PBE+D3(BJ) predicts that VReSTe3 (space group P3m1) (on the lattice of WReSTe3) has a calculated electronic band gap of 0.00 eV.